{"formula": "Cs2HfCl4Br2", "sg": "C2/m", "case": "(100) surface, 12.7 Å film", "xc": "HISS+SOC", "remark": "doubtful: it includes the strain energy of another functional's geometry", "surface energy σ [J/m^2]": 0.08}
{"formula": "Zr4C2SbS(11-20) surface", "sg": "P-6m2", "case": "6.8 Å thick film", "xc": "r²SCAN+SOC", "remark": "doubtful: it includes the strain energy of another functional's geometry", "surface energy σ [J/m^2]": 1.98}
{"formula": "TaCo5Al4(101) surface", "sg": "P4/mmm", "case": "8.2 Å thick film", "xc": "mBEEF", "remark": "doubtful: it includes the strain energy of another functional's geometry", "surface energy σ [J/m^2]": 2.67}
{"formula": "MnRhSb", "sg": "F-43m", "case": "(110) surface, 8.5 Å film", "xc": "SevenNet-0 (machine-learned potential)", "surface energy σ [J/m^2]": 1.27}
{"formula": "YNiGe2", "sg": "Cmcm", "case": "(100) surface, 10.1 Å film", "xc": "DFT (LDA)", "remark": "doubtful: it includes the strain energy of another functional's geometry", "surface energy σ [J/m^2]": 1.56}
{"formula": "La2AlSi", "sg": "P21/m", "case": "(100) surface, 11.7 Å film", "xc": "OFR2", "remark": "doubtful: it includes the strain energy of another functional's geometry", "surface energy σ [J/m^2]": 1.13}
{"formula": "YSO", "sg": "Cmce", "case": "(110) surface, 5.1 Å film", "xc": "DFT (LDA)", "remark": "doubtful: it includes the strain energy of another functional's geometry", "surface energy σ [J/m^2]": 1.34}
{"formula": "SrNiAl2(001) surface", "sg": "Cmcm", "case": "10.7 Å thick film", "xc": "DFT-HSE06", "remark": "doubtful: it includes the strain energy of another functional's geometry", "surface energy σ [J/m^2]": 1.23}
{"formula": "ScHf3Pt2(110) surface", "sg": "Pmc21", "case": "7.9 Å thick film", "xc": "PET-OMat-S (machine-learned potential)", "surface energy σ [J/m^2]": 1.78}
{"formula": "Ca3ZnAl3Sn2(10-10) surface", "sg": "P-62m", "case": "6.3 Å thick film", "xc": "DFT-HSE06", "remark": "doubtful: it includes the strain energy of another functional's geometry", "surface energy σ [J/m^2]": 0.86}
{"formula": "Sc2AuGa3(11-20) surface", "sg": "P3m1", "case": "10.8 Å thick film", "xc": "AM05", "remark": "doubtful: it includes the strain energy of another functional's geometry", "surface energy σ [J/m^2]": 1.54}
{"formula": "InCu3Au4Sn4(100) surface", "sg": "C2/m", "case": "6.6 Å thick film", "xc": "rev-vdW-DF2", "remark": "doubtful: it includes the strain energy of another functional's geometry", "surface energy σ [J/m^2]": 0.69}